DFT results

Crystal, Functional, Adatom–Mo bond length (shortest) at the most stable site [Å], "Perpendicular height over the clean surface's highest atom, in the most favorable site [Å]", Atoms-in-molecules (AIM) charge at the lowest-energy site [e], "Adatom local spin magnetic moment, magnitude, by Hirshfeld analysis at the energetically most favourable site [μB]"
individual silver atom adsorbed on the (110) surface of molybdenum under an equibiaxial compressive strain of 3%, r2SCAN+rVV10, 2.74, 2.23, -0.21, 0.00